Sc₄P₃S (Cmmm) by DFT (r2SCAN) → λ × mean-squared phonon energy from r2SCAN (SOC correction included, if any) 184 meV², logarithmic average phonon frequency ω_log in r2SCAN, including any spin-orbit correction 29.2 meV